Calculated properties

1. BaCuSi (space group P4/nmm, No. 129): rev-vdW-DF2 electronic DOS in a window of about ±0.2 eV centered on the Fermi energy 0.534 states/eV per atom
2. La₆IrCo (space group R3̄, No. 148): r²SCAN electronic DOS in a window of about ±0.2 eV centered on the Fermi energy 0.975 states/eV per atom
3. TiRuCoAl (space group F4̄3m, No. 216): DFT-LDA (remark: doubtful) electronic DOS in a window of about ±0.2 eV centered on the Fermi energy 0.097 states/eV per atom
4. CaZnSi (space group P63/mmc): r²SCAN+rVV10 electronic DOS in a window of about ±0.2 eV centered on the Fermi energy 0.200 states/eV per atom
5. Hf₂ZnN, (112̄0) thin film, thickness ≈ 10 Å, indices referred to the ordered cell, Mg substituted for the outermost Zn: GGA-PBEsol electronic DOS in a window of about ±0.2 eV centered on the Fermi energy 0.516 states/eV per atom
6. MgPtIn(100) surface (space group I4mm, No. 107), film thickness 12.1 Å: HSE electronic DOS in a window of about ±0.2 eV centered on the Fermi energy 0.223 states/eV per atom
7. V5Ga3 (space group I-4m2), (100) surface, 3.6 Å film: r²SCAN electronic DOS in a window of about ±0.2 eV centered on the Fermi energy 0.775 states/eV per atom
8. LaCo₂As₂(101) surface (space group I4/mmm, No. 139), film thickness 11.2 Å: optB86b-vdW electronic DOS in a window of about ±0.2 eV centered on the Fermi energy 0.630 states/eV per atom, spin polarization ratio near the Fermi energy 7.87 %, largest atomic spin magnetic moment 0.746 Bohr magnetons
9. Pt₄Zn₃Ga(100) surface (space group I4/mmm, No. 139), film thickness 4.0 Å: HISS (remark: doubtful) electronic DOS in a window of about ±0.2 eV centered on the Fermi energy 0.333 states/eV per atom
10. In₅N₂P₂Sb (space group I4̄m2, No. 119): HISS (remark: doubtful) electronic DOS in a window of about ±0.2 eV centered on the Fermi energy 0.171 states/eV per atom
11. LaIr₂SnSb(100) surface (space group P4/nmm, No. 129), film thickness 6.6 Å: HISS+SOC electronic DOS in a window of about ±0.2 eV centered on the Fermi energy 0.547 states/eV per atom
12. Cu₃In(0001) surface (space group P6₃/mmc, No. 194), film thickness 4.3 Å: PBEsol+D3(BJ) electronic DOS in a window of about ±0.2 eV centered on the Fermi energy 0.436 states/eV per atom
13. RhAl₃ (space group P6₃/mmc, No. 194): MS0 electronic DOS in a window of about ±0.2 eV centered on the Fermi energy 0.209 states/eV per atom
14. TaPtS2Se2 (space group Cm): HSE12s electronic DOS in a window of about ±0.2 eV centered on the Fermi energy 0.482 states/eV per atom
15. BaPdIn(001) surface (space group C2/m, No. 12), film thickness 22.8 Å: HSE electronic DOS in a window of about ±0.2 eV centered on the Fermi energy 0.548 states/eV per atom
16. La₈Zn(110) surface (space group I4/mmm, No. 139), film thickness 22.6 Å: r²SCAN electronic DOS in a window of about ±0.2 eV centered on the Fermi energy 1.314 states/eV per atom
17. Y5RuIr4 (space group P4/mmm), (101) surface, 13.3 Å film: GGA-PBEsol (remark: doubtful) electronic DOS in a window of about ±0.2 eV centered on the Fermi energy 0.556 states/eV per atom
18. Ta3WMn2, (101) film, about 12 Å thick ({310} on the underlying cubic axes): r²SCAN electronic DOS in a window of about ±0.2 eV centered on the Fermi energy 0.562 states/eV per atom, spin polarization ratio near the Fermi energy 6.77 %, largest atomic spin magnetic moment 4.121 Bohr magnetons
19. CsBiN(010) surface (space group C2/m, No. 12), film thickness 8.1 Å: GGA-PBEsol electronic DOS in a window of about ±0.2 eV centered on the Fermi energy 0.724 states/eV per atom
20. Hf₄NbC₅(100) surface (space group I4/m, No. 87), film thickness 14.5 Å: mBEEF electronic DOS in a window of about ±0.2 eV centered on the Fermi energy 0.190 states/eV per atom
21. VCr8 (space group I4/mmm), (100) surface, 17.0 Å film: r²SCAN+rVV10 (remark: doubtful: a missing or small moment may come from starting with too little spin, or none) electronic DOS in a window of about ±0.2 eV centered on the Fermi energy 0.771 states/eV per atom
22. Ag₃ZnIn₈(111) surface (space group Pm3̄m, No. 221), film thickness 3.8 Å: DFT-LDA (remark: doubtful) electronic DOS in a window of about ±0.2 eV centered on the Fermi energy 0.227 states/eV per atom
23. molybdenum (space group Pm3̄n, No. 223): OFR2 electronic DOS in a window of about ±0.2 eV centered on the Fermi energy 0.553 states/eV per atom
24. Ti₅AuIn₄ (space group P4/mmm, No. 123): DFT-LDA electronic DOS in a window of about ±0.2 eV centered on the Fermi energy 0.897 states/eV per atom
25. TaWSi₄(110) surface (space group P4/mmm, No. 123), film thickness 4.6 Å: DFT-LDA electronic DOS in a window of about ±0.2 eV centered on the Fermi energy 0.632 states/eV per atom
26. CsCuF₃(101) surface (space group P4/mbm, No. 127), film thickness 11.7 Å: GGA-PBEsol electronic DOS in a window of about ±0.2 eV centered on the Fermi energy 0.157 states/eV per atom, spin polarization ratio near the Fermi energy -43.89 %, largest atomic spin magnetic moment 0.527 Bohr magnetons
27. RhSn₄(100) surface (space group P4/nbm, No. 125), film thickness 12.6 Å: r²SCAN+SOC electronic DOS in a window of about ±0.2 eV centered on the Fermi energy 0.465 states/eV per atom
28. Y₂Pt₆P(0001) surface (space group R3̄m, No. 166), film thickness 17.0 Å: N12 electronic DOS in a window of about ±0.2 eV centered on the Fermi energy 0.327 states/eV per atom
29. CaRuSn, (100) thin film, thickness ≈ 9 Å, indices referred to the ordered cell, Cd substituted for the outermost Ca: EV93 (remark: doubtful: a label or description may not fit the structure that was computed) electronic DOS in a window of about ±0.2 eV centered on the Fermi energy 0.847 states/eV per atom
30. Fe₃Sn, (101̄0) thin film, ~9 Å thick, outermost Sn replaced by Pb: BLYP electronic DOS in a window of about ±0.2 eV centered on the Fermi energy 0.725 states/eV per atom, spin polarization ratio near the Fermi energy -20.40 %, largest atomic spin magnetic moment 2.518 Bohr magnetons
31. Pt₃Pd₂ (space group I4/mmm, No. 139): r²SCAN+SOC electronic DOS in a window of about ±0.2 eV centered on the Fermi energy 1.611 states/eV per atom
32. NbGe (space group P213), (001) surface, 15.3 Å film: OFR2 electronic DOS in a window of about ±0.2 eV centered on the Fermi energy 0.491 states/eV per atom